formula	space group	theory	elastic constant C44 [GPa]	Poisson's ratio (Hill average)	longitudinal speed of sound in a polycrystal [km/s]	transverse speed of sound in a polycrystal [km/s]	elastic Debye temperature [K]
tetragonal Mg2Y3Ag	P4/mmm	PET-OMat-S (machine-learned potential)	34.06	0.281	4.153	2.292	256.1